Simulation summary

compound	symmetry	case	functional	result	observed
YCdAsSe	C2/m	(001) face	r2SCAN+rVV10	specific surface energy 0.71 J/m^2	-
BaMgHfSe$_4$	Pnma	(013) face	r2SCAN	specific surface energy 0.48 J/m^2	-
Th3(BO3)4	I-43d	-	r2SCAN	volume per atom 11.7 Å^3/atom	-
La$_2$PtGe	P2$_1$/m	(11$\bar{2}$) face	r2SCAN	workfunction 3.17 eV	-
YScZrPbB$_3$N	P$\bar{6}$m2	-	r2SCAN	volume per atom 14.2 Å^3/atom	-
CsC8	P63/mmc	-	r2SCAN	calculated bandgap energy 0.00 eV	CsC8 (phase not stated): band gap = 0 eV (a metal, no gap)
YVO$_4$	I4$_1$/amd	-	r2SCAN	calculated density 4.24 g/cm3; signed distance to the hull of all other phases (positive above) -200 meV per atom; E$_{coh}$ 6.65 eV per atom	density = 4.21 g/cm³ (wakefieldite, synthetic)
LaZr$_2$VO$_8$	I$\bar{4}$2m	-	r2SCAN	calculated density 5.50 g/cm3; signed distance to the hull of all other phases (positive above) 106 meV per atom; E$_{coh}$ 6.97 eV per atom	-
RbCu3S2	P-3m1	Ni on Cu's site	r2SCAN, against HSE06's band edges	donor CTL below the CB minimum 2.12 eV; acceptor transition level of the dopant relative to the valence-band maximum 1.72 eV; ionisation energy of the defect's deepest level with respect to the closer band edge 0.87 eV	-
Mg$_3$CdSe$_4$	I$\bar{4}$2m	-	r2SCAN+rVV10	magnetic moment per atom 0.00 μB per atom	-
Sr$_{16}$CrTe$_{15}$O$_{64}$	P2	-	r2SCAN	magnetic moment per atom 0.00 μB per atom	-
LiCu3N	Pm-3m	-	r2SCAN	calculated density 6.12 g/cm3; signed distance to the hull of all other phases (positive above) 289 meV per atom; E$_{coh}$ 3.48 eV per atom; DOS at the Fermi level 0.28 per eV per atom	-